Simulation summary

We ran PBEsol on HSE06 geometries on Al on Hf's site next to W on Hf's site in monoclinic HfO2 (P21/c) (charge -2, spin 3/2, about C1 symmetry, nucleus: Hf with 7 O at 2.02 to 2.27 Å, 3.36 Å from the atom with the most spin) (remark: hardly checked against measurements for such a metal; the isotropic part lacks core polarization) and found that its Hf-177 isotropic HFCC is 9.05 MHz and its ¹⁷⁷Hf dipolar HFC A_dip (A∥ = A_iso + 2A_dip) is -0.31 MHz.
When a Si–N defect pair (SiHf–NO) in ordered Hf0.5Zr0.5O2 (Pc, No. 7) (polar orthorhombic phase, Hf and Zr in alternate (001) planes, charge 0, spin 1/2, on the O site with 2 Hf and 1 Zr at a mean 2.11 Å, about C1 symmetry, nucleus: Hf with 6 O at 2.10 to 2.22 Å and 1 N at 2.25 Å, 2.25 Å from the atom with the most spin) is calculated with HSE06 (remark: this charge is never the stable one; the isotropic part lacks core polarization), the Hf-177 isotropic HFCC is -21.0 MHz and the ¹⁷⁷Hf dipolar HFC A_dip (A∥ = A_iso + 2A_dip) is -0.69 MHz.